Within HSE06, a pair made of a lanthanum atom occupying a hafnium lattice site and a tin atom occupying a hafnium lattice site (La_Hf–Sn_Hf) in monoclinic HfO2 (P2_1/c) (charge 0, spin 1/2, about C1 symmetry, nucleus: Hf with 7 O at 2.00 to 2.34 Å, 2.17 Å from the atom with the most spin) (remark: the isotropic part lacks core polarization) is found to have an isotropic ¹⁷⁷Hf hyperfine coupling a of -23.4 MHz and an axial ¹⁷⁷Hf hyperfine coupling b (A∥ = a + 2b) of -0.81 MHz.